compound, case, functional, remark, result
a-Si3N4 with 4.3 NH2/nm² and 4.3 NH/nm², "N atom (bonded to 2 H and N, and to Si of the surface; donating an H bond to N) of intact adsorbed N2H4, coverage 0.86 per nm²", HSE06 ΔSCF on r2SCAN+rVV10 geometries, "its lab check passed, but had no case like this; one small patch, and a learned potential made the glass; the surface is metastable, as it has a lower form", "core-level N 1s binding energy (from the vacuum level of the adsorbate-free surface, calibrated to one measured line) 404.99 eV; core-level N 1s binding-energy shift (relative to the substrate's own line) 3.92 eV"
α-cristobalite SiO2(101) slab with single (Q3) silanols at a coverage of 4.9 nm⁻², "N atom (in C6H18N3Si; bonded to 2 C and Si; one of 2 alike) of the adsorbed product of the step O-H* + SiH(NMe2)3 → O-Si(NMe2)3* + H2, coverage 0.61 per nm²", r2SCAN ΔSCF on r2SCAN+rVV10 geometries, "its lab check passed, but had no case like this; the product may have lower forms", "core-level N 1s binding energy (from the vacuum level of the adsorbate-free surface, calibrated to one measured line) 403.98 eV"